{"formula": "CH3CH(CH3)OH* on CH2CHCH2-precovered Rh(111), 3.0 CH2CHCH2 nm⁻²", "case": "1.01 nm² surface supercell", "xc": "r²SCAN+rVV10//rev-vdW-DF2", "remark": "the same calculation in rev-vdW-DF2 missed its lab check on clean surfaces; the slab's lower magnetic state isn't used; it binds differently on the clean surface", "change in E_ads with respect to the pristine surface (positive = less strongly bound) [eV]": 0.23}
{"formula": "SiO2 in the α-cristobalite phase with 4.9 F atoms per nm² on its (101) facet", "case": "one impact of a neutral 25 eV Ar atom, 0° incidence (along the normal), aimed 0.1 Å from the top Si atom, passing an F 1.3 Å above the top at 0.72 Å and an Si 0.1 Å below the top at 0.10 Å, slab temperature 0 K, at the time the force on the projectile peaks", "xc": "PBEsol on r²SCAN geometries", "remark": "not checked against measurements; one trajectory, not a mean", "potential energy referenced to the undisturbed surface and a distant projectile [eV]": 7.54}
{"formula": "gas-phase Nb(CH3)3Cl2 + BH3 ligand-exchange product complex before dissociation into NbH(CH3)2Cl2 and BH2CH3", "case": "multiplicity: singlet", "xc": "ωB97M-V//ωB97X-D3(BJ)", "remark": "not checked against measurements", "enthalpy minus the summed enthalpies of the isolated reactants, all at 298 K [kJ/mol]": -144.6}
{"formula": "aqueous etch step in which H2O, aided by ethylenediamine (en), breaks the Si-O bond of the SiO2 model cluster Si(OSiH3)3-OH", "case": "1 M etchant, 3 more waters treated explicitly, associative channel", "xc": "ωB97M-V/SMD//B3LYP-D4", "remark": "this method missed its lab check; in ωB97M-V/SMD it lies below a neighboring minimum, so is no barrier from that side", "relative Gibbs energy of TS2 (hydrogen transfer, 25 °C, separated reactants as zero) [kJ/mol]": 35.9}
{"formula": "otherwise unpassivated AlN(10-10) surface", "case": "reaction H2(g) + C2H5* → H* + C2H6(g) (exchange with a surface group; the molecule's H atom bonds to the surface group's C atom, and the rest of the molecule stays on the surface) at a surface Al atom, H* on an N next to the site, 1.23 nm² cell", "xc": "r²SCAN+rVV10", "remark": "not checked against measurements", "activation barrier relative to the adsorbed state [eV]": 0.86, "E_TS relative to separated reactants [eV]": 0.58, "E_b,rev referenced to the adsorbed products [eV]": 1.16}
{"formula": "zinc-blende InP", "sg": "F-43m", "case": "Be on In's site next to O on P's site, charge +2, Cs symmetry, local vibrational mode: the highest of 8 found about its light atoms, shared by the defect's Be and O", "xc": "HSE06 at r²SCAN's lattice", "ω_harm (64-site cell, 1 k-point) [cm-1]": 1080}
{"formula": "GaAl3P4", "sg": "#215", "case": "Cl_i center, ordered alloy", "xc": "HSE06", "remark": "a lower state may be missing; this method missed its lab check", "maximum stable charge state [e]": 1, "lowest stable charge state q [e]": -1}
{"formula": "single Nb atom on Se-deficient freestanding monolayer 1H-WSe2, two neighbouring Se atoms removed from the top surface", "xc": "RPBE on r²SCAN+rVV10 geometries", "remark": "the same calculation in r2SCAN+rVV10 missed its lab check", "adsorption energy at the most stable site, relative to the isolated atom (positive = bound) [eV]": 5.31, "energy of the most strongly bound site measured from the adatom state on the pristine sheet [eV]": -4.09}
{"formula": "free-standing defect-free h-BN monolayer with one In adatom, at 4% biaxial tensile strain", "xc": "r²SCAN+rVV10", "remark": "not checked against measurements", "out-of-plane migration barrier through the layer from the landing site [eV]": 7.78}
{"formula": "H/Ge(001)-(2×1)", "case": "reaction SnH4(g) + H* → SnH3* + H2(g) (exchange with a surface group; the two bonds swap partners) at a surface Ge atom, surface cell area 2.56 nm²", "xc": "r²SCAN+rVV10", "bond distance of the new Sn-Ge bond in the product state [Å]": 2.61}
{"formula": "amorphous In2O3", "case": "In atom (bonded to 6 O; 2.74 Å from the defect) at interstitial H (charge -1; as H on metal; nearest metals In at 1.9 Å, In at 2.7 Å, In at 2.9 Å, In at 3.1 Å and In at 3.2 Å)", "xc": "HSE06 on r²SCAN geometries", "remark": "such values missed their lab check, which had only other elements; a learned potential made the glass; usually not the lowest form at this charge", "QCC C_Q for In-115 [MHz]": 215}
{"formula": "bare Al(111) substrate", "case": "ordered monolayer of the carboxylic acid C11H5F17O2 (R-COOH → RCOO* + ½ H2, R = 1H,1H,2H,2H-perfluorodecyl), coverage 3.63 molecules nm⁻², 1 per surface cell", "xc": "BEEF-vdW on rev-vdW-DF2 geometries", "remark": "not checked against measurements; a thicker slab binds a little more weakly", "average reaction energy per adsorbate (uncoated surface and gas as reference, negative = favourable) [eV]": -2.44}
{"formula": "α-aluminum(III) oxide", "sg": "#167", "case": "Hf_Al center, q = -1, w/o free-carrier scattering, directional avg.", "xc": "HSE06 (partly with r²SCAN force constants) + T-matrix and Boltzmann transport", "remark": "the same calculation in r2SCAN missed its lab check on dopants that give free carriers; the defect's scattering is probably a little low; may not be converged in the phonon mesh", "threshold defect concentration (10% decrease in lattice thermal conductivity κ_lat, 300 K) [cm^-3]": 1e+19, "threshold defect concentration (50% decrease in lattice thermal conductivity κ_lat, 300 K) [cm^-3]": 1.8e+20}
{"formula": "pristine TiC(100)", "case": "ordered monolayer of the carboxylic acid C13H26O2 (R-COOH → RCOO* + ½ H2, R = dodecyl)", "xc": "r²SCAN+rVV10 on rev-vdW-DF2 geometries", "remark": "this kind of calculation missed its lab check", "surface coverage that minimizes the energy per molecule (out of 3.57, 4.29 and 5.36) [molecules/nm²]": 3.57}
{"formula": "[Au(C3H2O4)(OH)(H2O)](aq)", "case": "square planar, singlet, ligand bound by 2 carboxyl O; ligand, in any protonation state: malonate", "xc": "B3LYP-D4/C-PCM with no outer waters", "r(O–H) for the most positive H [Å]": 0.978, "zero-point energy (ZPE) [kJ/mol]": 248.0, "gold coordination number (CN)": 4}
{"formula": "GaP", "sg": "F-43m", "case": "recoiling P atom, bonded to 4 Ga, 144-atom cell at 0 K, kicked about 3° off [111], 68° from pointing at a bonded neighbour, on a line that passes 2.0 Å from the Ga atom 4.0 Å ahead, one trajectory after a recoil of 11.9 eV", "xc": "r²SCAN molecular dynamics", "number of surviving Ga vacancies": 0.00, "number of surviving P vacancies": 0.00, "final count of defect atoms (interstitials + shifted atoms + antisites)": 2, "number of atoms that replaced another atom of the same element": 1, "final displacement of the primary knock-on atom [Å]": 3.6}
{"formula": "Si-Si bond cleavage in Si(SiH3)F2-SiH3 (a cluster model of silicon) by F⁻ in aqueous solution", "case": "1 extra explicit H2O, 1 M etchant, associative mechanism", "xc": "DLPNO-CCSD(T)/CBS//B3LYP-D4 plus ωB97M-V/SMD solvation", "remark": "this method missed its lab check; rough, as its top isn't a saddle; with so few waters the barrier may be far off", "Gibbs free energy barrier at 25 °C (largest rise from the reactants or any preceding minimum) [kJ/mol]": 62.1, "log₁₀(k_TST/s⁻¹) per bond (25 °C, [etchant] = 1 M)": 1.9}
{"formula": "reaction MoH2Cp2* → MoH2(Cp)* + (Cp)* on Si-terminated tetragonal MoSi2(112) precovered with 3.6 N(CH3)2 per nm²", "case": "1.65 nm² surface supercell", "xc": "harmonic transition-state theory on RPBE//rev-vdW-DF2", "remark": "a lower path may have been missed; DFT didn't follow the whole path; may be too fast, as any rise to the separated fragments isn't counted; the reactant is unbound in this method, so this means little", "lg(k_fwd/s⁻¹) at 200 °C": -4.8, "lg(k_fwd/s⁻¹) at 300 °C": -1.6, "lg(k_fwd/s⁻¹) at 400 °C": 0.6}
{"formula": "gaseous Zr(SH)2", "case": "name: bis(sulfanyl)zirconium", "xc": "binary-encounter-Bethe (BEB) theory on G0W0 levels//ωB97X-D3(BJ)", "remark": "not checked against measurements; a ground state's spin is unsure", "total cross section for ionization by electron impact at 50 eV [Å²]": 14.9, "total cross section for ionization by electron impact at 70 eV [Å²]": 14.8, "total cross section for ionization by electron impact at 100 eV [Å²]": 13.7, "total cross section for ionization by electron impact at 200 eV [Å²]": 10.1, "total cross section for ionization by electron impact at 500 eV [Å²]": 5.66, "total cross section for ionization by electron impact at 1000 eV [Å²]": 3.36}
{"formula": "MoO2Br2 on Mo(321) with 10.8 preadsorbed O atoms per nm²", "case": "1.11 nm² surface supercell", "xc": "r²SCAN+rVV10//rev-vdW-DF2", "remark": "the same calculation in rev-vdW-DF2 missed its lab check on clean surfaces; the layer rearranges into a higher form than its reference, and a lower one may exist", "binding energy to the surface (negative if bound) [eV]": -3.96}
{"formula": "amorphous InZnO_x (In/Zn = 2/1)", "case": "O atom (bonded to 3 In; 3.39 Å from the defect) at an O vacancy holding one H (charge +1; as H on metal; the missing O was bonded to 4 In; nearest metals In at 1.9 Å, In at 2.4 Å, In at 2.4 Å, In at 2.8 Å and Zn at 3.5 Å)", "xc": "HSE06 on r²SCAN geometries", "remark": "such values missed their lab check; a learned potential made the glass", "C_Q (e²qQ/h) of ¹⁷O [MHz]": 5.74}
{"formula": "an O vacancy with added H near the interface of monoclinic HfO2(001) on amorphous SiO2", "case": "2.0 Å into the amorphous SiO2 from interface 1", "xc": "HISS", "remark": "one site in one model; the passivant doesn't stay bonded at the defect; includes a wider rearrangement of the stack; the same calculation in HSE06 missed its lab check", "+3/+1 transition energy with respect to the valence-band top of monoclinic HfO2 [eV]": 3.36}
{"formula": "diamond (carbon)", "case": "W_C center, charge 0, spin 1, about Td symmetry, nucleus: W with 12 C at 1.86 to 2.59 Å, part of the defect and with the most spin", "xc": "HSE06", "remark": "transition-metal guests' couplings missed their lab check; much of the isotropic part may be the PAW potential's error; the PAW potential made test molecules' isotropic parts too large; the orbital term is left out, and may be large; the isotropic part lacks core polarization; in a test radical the isotropic part was over 25% off the all-electron value", "¹⁸³W hyperfine tensor principal value of smallest magnitude [MHz]": -80.5, "¹⁸³W hyperfine tensor principal value of intermediate magnitude [MHz]": -80.5, "¹⁸³W principal hyperfine coupling constant of largest magnitude [MHz]": -80.5}
{"formula": "amorphous GaZnO_x (Ga/Zn = 2/1)", "case": "O atom (bonded to 3 Ga at 1.87 to 1.92 Å), quenched structure 6, no defects", "xc": "r²SCAN with semicore states", "remark": "such values missed their lab check; a learned potential made the glass", "C_Q (e²qQ/h) of ¹⁷O [MHz]": 6.69}
{"formula": "bare rutile GeO2(110)", "case": "ordered monolayer of the amine C4H11N (R-NH2 → RNH2*, R = butyl), coverage 2.8 molecules nm⁻², 1 per surface cell", "xc": "optB88-vdW on rev-vdW-DF2 geometries", "remark": "this kind of calculation missed its lab check; sensitive to the slab's thickness; such changes were mostly too negative", "ΔWF upon coating (vacuum-level offset, band bending not included) [eV]": -2.81}
{"formula": "O vacancy defect near the Si(001)–nitrided SiO2 interface", "case": "at a depth of 1.1 Å in amorphous SiO2 from interface 1, 2-fold coordinated by Si", "xc": "r2SCAN", "remark": "one site in one model; the same calculation in HSE06 missed its lab check", "effective correlation energy U_eff at charge state +1 [eV]": -2.01}
{"formula": "Ba,W-codoped polar orthorhombic HfO2 (Pca2₁) with 3.12% Ba and 3.12% W on the cation sites", "case": "zero pressure, one Hf30BaWO64 SQS", "xc": "LDA", "remark": "not checked against measurements", "calculated E_g (counting any defect levels) [eV]": 2.1}
{"formula": "gaseous LaCl3(PMe3)", "case": "name: trichloro(trimethylphosphine)lanthanum", "xc": "binary-encounter-Bethe (BEB) theory on Hartree-Fock orbitals with an ωB97M-V threshold", "remark": "not checked against measurements", "peak total electron-impact ionisation cross-section [Å²]": 26.2, "electron energy at which the ionization cross section peaks [eV]": 70}
{"formula": "4H-carborundum", "case": "(H_i + Ti_Si) complex, quasi-cubic Si site, spin moment 0 μB in charge state +1 and 1 μB in charge state 0", "xc": "HISS + one-dimensional multiphonon theory with HSE06 coupling", "remark": "one charge is never the lowest (negative U); one vibration describes it poorly; from an extrapolated curve; other routes probably dominate; such values missed their lab check badly, and real capture can be far faster", "electron trapping cross-section at 300 K, direct multiphonon mechanism, trap charge +1 before capture [cm²]": 4.4e-17}
{"formula": "one Mo adatom on free-standing monolayer h-BN with a four-atom hole (one N and its three neighbours) whose 6 rim atoms each carry one H", "case": "at the relaxed adatom position", "xc": "r²SCAN+rVV10", "nearest-neighbour Mo–H distance [Å]": 3.00}
{"formula": "baddeleyite-type hafnium(IV) oxide", "case": "(Ta_Hf + C_O) complex, most stable configuration of each charge state", "xc": "HSE06", "remark": "the supercell may bias an open shell's anisotropy; not checked against measurements", "dE_f/dε_∥ ((001) biaxial strain, tension positive, charge state -2, E_F = E_VBM) [meV/%]": -110, "rate of change of formation energy with axial tensile strain, stress applied along [100] only, charge -2, electron chemical potential at the valence band maximum [meV/%]": -113}
{"formula": "amorphous multicomponent oxide with In, Ga and Zn cations in a mole ratio of 1:3:2", "case": "H atom (neighbours Ga at 1.55 Å (which has 3 O); nearest O at 2.32 and 2.51 Å) at interstitial H (charge -1; as H on metal; nearest metals Ga at 1.6 Å, Zn at 2.3 Å, Zn at 2.4 Å, Ga at 2.7 Å and Zn at 3.1 Å)", "xc": "r2SCAN", "remark": "such values missed their lab check, which had only other elements; a learned potential made the glass; usually not the lowest form at this charge", "C_Q (e²qQ/h) of ²H [MHz]": 0.076, "electric-field-gradient (EFG) asymmetry η": 0.04}